Calculated properties

Cr1 O24 P6 Ti2 V3 in P1
functional: r2SCAN+U
magnetisation: 0.027 T

C₁₃H₁₂N₄O₂ in P1̄
functional: r2SCAN+rVV10
electrons per atom (filled shells, C 2p): 2.6
band centre from the valence band top (filled shells, C 2p): -5.79 eV
electrons per atom (filled shells, H 1s): 0.6
band centre from the valence band top (filled shells, H 1s): -6.59 eV
electrons per atom (filled shells, O 2p): 4.5
band centre from the valence band top (filled shells, O 2p): -4.44 eV

K₂NaZn₂H₅C₄O₁₄ in P2₁/c
functional: r2SCAN+rVV10
energy of formation: -1.6 eV/atom

LaIrSe3 in Pnma
functional: r2SCAN+SOC
r2SCAN gap with the coupling: 0.71 eV

Al2 S1 Se2 in Imm2
functional: r2SCAN+rVV10
shear modulus: 23.4 GPa
Young's modulus: 57.9 GPa
Poisson ratio: 0.24
density: 3.40 g/cm³
hydrostatic bulk modulus: 35.5 GPa
universal anisotropy index: 1.5

Bi4 Se1 Y5 in I4/m
functional: r2SCAN+rVV10
interband ε2 (3 eV): 11
interband ε2 (5 eV): 9.1

Fe2 O24 P6 Te1 Ti3 in P1
functional: r2SCAN+U
nearest neighbours (P–O): 1.50 Å
nearest neighbours (Ti–O): 1.89 Å
nearest neighbours (Fe–O): 2.08 Å
nearest neighbours (O–Te): 2.09 Å

C₂₀H₁₁ClN₂O₂ in P1̄
functional: r2SCAN+rVV10
energy of formation: -0.1 eV/atom

CsThS3 in C2/m
functional: r2SCAN+rVV10
distance to the next valence band: 0.34 eV

Pb1 Rb1 in I4₁/acd
functional: r2SCAN
gap slope with pressure: 86.2 meV/GPa
calculated gap slope with log volume: -0.99 eV
calculated least direct gap slope with log volume: 2.01 eV
hydrostatic bulk modulus: 11.5 GPa

Ba1 Ir1 Ni1 Si2 in I4̄m2
functional: r2SCAN
absorption of a small sphere in water (400 to 700 nm): 23 μm²/μm³
absorption of a small sphere in water (700 to 1350 nm): 6.5 μm²/μm³

Cs1 Te4 Yb1 in P4/nbm
functional: r2SCAN+rVV10
field gradient Vzz (Cs): -6.97 ×10²¹ V/m²
field gradient's asymmetry (Cs): 0.00
quadrupole coupling size (Cs): 0.578 MHz
highest NQR line (Cs): 0.124 MHz
field gradient Vzz (Te): 65.4 ×10²¹ V/m²
field gradient's asymmetry (Te): 0.54

Ca1 Ga4 Li1 in P6̄m2
functional: r2SCAN
energy of formation: -0.5 eV/atom

Co2 Hf2 Sn1 in P4/mbm
functional: r2SCAN
net moment: 0.0 μB/atom

calcite-type MnCO₃
functional: GW (G0W0@r2SCAN)
calculated band gap: 6.3 eV

Ag4 Cu3 in I4/mmm
functional: r2SCAN
permittivity at 633 nm (ε1): -14
permittivity at 633 nm (ε2): 3.8